First-principles data

We ran DFT-r2SCAN on Hf3CuZn2 [P4/mmm] and found that its reflectance (λ = 450 nm) is 52 %, its reflectance (λ = 550 nm) is 54 %, its reflectance (λ = 633 nm) is 54 % and its reflectance (λ = 650 nm) is 54 %.

We ran DFT-r2SCAN on InZn2 [P63/mmc] and found that its Zn–Zn nearest-neighbor distance is 2.51 Å and its Zn–In nearest-neighbor distance is 3.02 Å.

We ran r2SCAN+rVV10 on C3H6ClNO [P21/c] and found that its ΔE_hull is 199 meV per atom, its cohesive energy (E_coh) is 4.26 eV/atom and its crystal density is 1.52 g/cm^3.

When CuFeP2O7 [P1] is calculated with r2SCAN+U, the stiffness matrix element C11 is 167 GPa, the stiffness matrix element C12 is 114 GPa, the stiffness matrix element C13 is 83.8 GPa, the stiffness matrix element C22 is 223 GPa, the stiffness matrix element C23 is 120 GPa and the stiffness matrix element C33 is 156 GPa.

We ran r2SCAN+rVV10 on Ba5Te4S [Immm] and found that its Ba–S nearest-neighbor distance is 3.27 Å and its Ba–Te nearest-neighbor distance is 3.44 Å.

When YMg2Sn2 [Cmcm] is calculated with DFT-r2SCAN, the Fermi-level density of states is 0.30 per eV per atom.

We ran r2SCAN+rVV10 on AsBa2Se4 [P21/m] and found that its principal component of the electric field gradient at the arsenic site is 8.84 ×10²¹ V/m², its η of the EFG at As is 0.46, its magnitude of e²qQ/h at the As site is 66.5 MHz and its As NQR frequency ν_NQR (highest line) is 34.4 MHz.

We ran DFT-HSE06 on C17H16BrNO [P21] and found that its calculated direct band gap is 3.47 eV and its calculated band gap with SOC is 3.47 eV.